Task: estimate the PBEsol+SOC result for the neutral hydrogen vacancy (V_H) (site 2 of 3) in LiYB4H16 (P-42m) (supercell size: 44 atoms).
Answer: net spin moment of the cell 1 μB, largest spin moment on one atom 0.292 μB and largest orbital moment on one atom, in size 0.004 μB

Q: What does vdW-DF-cx give for Bi substituting for Ge in SrSnGeO5 (C2/c) (1 in 4)?
A: The net spin moment of the cell is 0.925 μB and the largest spin moment on one atom is 0.178 μB.

Q: What does r²SCAN give for yttrium on the scandium site (Y_Sc) (site 3 of 5) in scandium copper oxide Sc5Cu5O13 (P1) (20% Y substitution)?
A: The net spin moment of the cell is 2 μB and the largest spin moment on one atom is 0.596 μB.

Q: What does GGA-PBEsol give for Yb substituting for Si (site 1 of 2) in keatite (SiO2) (P43212) (1 in 12)?
A: The net spin moment of the cell is 2 μB and the largest spin moment on one atom is 0.971 μB.

Q: What does HISS give for neutral carbon in an interstitial position (C_i) in vanadium niobium molybdenum oxide VNbMo2O10 (P4mm) (supercell size: 28 atoms)?
A: The net spin moment of the cell is 2 μB and the largest spin moment on one atom is 0.774 μB.

Q: What does r²SCAN give for Li substituting for Zr in ZrSiO4 (I41/amd) (1 in 6)?
A: The net spin moment of the cell is 3 μB and the largest spin moment on one atom is 0.299 μB.

Task: estimate the r²SCAN result for bismuth on the tin site (Bi_Sn) in Ruddlesden–Popper Ba3Sn2O7 (1 out of 4) (remark: doubtful).
Answer: net spin moment of the cell 0.375 μB and largest spin moment on one atom 0.075 μB

Q: What does r²SCAN give for a neutral Ag vacancy (site 1 of 2) in MgAg2MnO4 (P2/m) (32-atom cell)?
A: The net spin moment of the cell is 11 μB and the largest spin moment on one atom is 2.891 μB.

Task: estimate the r²SCAN result for neutral hydrogen in an interstitial position (H_i) in MgZrGe2O7 (C2) (supercell size: 33 atoms).
Answer: net spin moment of the cell 1 μB

Task: estimate the OFR2 result for Te substituting for Ta in GdTaO4 (P2/c) (1 in 4).
Answer: net spin moment of the cell 27 μB and largest spin moment on one atom 6.643 μB

Task: estimate the r2SCAN+rVV10 result for gallium on the niobium site (Ga_Nb) in ζ-niobia (1 out of 8).
Answer: net spin moment of the cell 2 μB and largest spin moment on one atom 0.794 μB

Task: estimate the r²SCAN result for magnesium on the lithium site (Mg_Li) (4-fold site) in ordered K0.4Li0.6I (C2/m) (1 out of 9).
Answer: net spin moment of the cell 1 μB and largest spin moment on one atom 0.385 μB